hexagonal CaPd2Sn (P6_3/mmc)
functional: vdW-DF-C09
density of states within about 0.2 eV of the Fermi level: 0.560 states/eV per atom

monoclinic SrLaCuTe3 (P2_1/m), (010) facet, 4.4 Å film
functional: PBEsol
surface energy: 0.46 J/m²

monoclinic Mg2HgSe3 (Cc), (010) facet, 19.1 Å film
functional: MACE-MPA-0 (machine-learned potential)
surface energy: 0.29 J/m²

orthorhombic MgCd3Se2Te2 (Cmm2), Sb_Cd (site 1 of 2), 1 in 12
functional: HSEsol
calculated widest gap near the Fermi level: 0.947 eV
calculated gap between filled and empty levels: 0.591 eV
net spin moment of the cell: 1 μB
largest spin moment on one atom: 0.337 μB

La6Hf2Sc (Immm)
functional: PBEsol
density of states within about 0.4 eV of the Fermi level: 1.439 states/eV per atom
energy of mixing from La2Sc and La2Hf in the Immm structure: -0.500 meV/atom

In2GaP3 (Pmm2), Ge substituting for P (site 4 of 4), 1 in 12
functional: HSE06
remark: doubtful
calculated widest gap near the Fermi level: 0.688 eV
net spin moment of the cell: 0.000 μB
largest spin moment on one atom: 0.000 μB

tetragonal Ti2Mo2Rh (I4/mmm), Nb_Mo, 1 in 10
functional: r²SCAN
density of states within about 0.4 eV of the Fermi level: 0.495 states/eV per atom

tetragonal Cd4ZnTe5 (I-4), (100) facet, 20.2 Å film
functional: PET-OMAD-S (machine-learned potential)
surface energy: 0.50 J/m²

Na2Li2CaBi2 (R-3m), (11-20) surface, 7.4 Å film
functional: HSE06
surface energy: 0.46 J/m²

orthorhombic Sr2CaCr3Ni3P6 (F222)
functional: r²SCAN
mean distance from Ca to its 22 nearest neighbours: 3.484 Å

orthorhombic WSSe (Pmma), isolated sheet, 1 layer
functional: PBEsol
electron affinity: 3.79 eV

Cs2Rb4Au6Sb3As (Pm)
functional: HSE06
remark: doubtful: it includes the strain energy of another functional's geometry
energy of mixing from CsRb2Au3Sb2 and CsRb2Au3As2 in the R-3m structure: 1.634 meV/atom